First-principles data

Crystal & Case & Functional & Remark & Shortest In–P bond [Å] & Largest bonded In–P distance [Å] & d(In–F_ads) [Å] \\
\hline
pristine InP(110) & surface In atom (bonded to 3 P, and to F of the adsorbate; 0.3 Å below the adsorbate-free surface's top heavy atom) beside reacted F2 (split into F (on P) and F (on In)), at a coverage of 0.68/nm² & r²SCAN+rVV10 & other products may be lower & 2.51 & 2.65 & 1.98 \\